First-principles data

Task: estimate the r²SCAN result for orthorhombic CrMnFe2 [Immm].
Answer: avg. Im ε_inter for λ from 800 to 2500 nm 27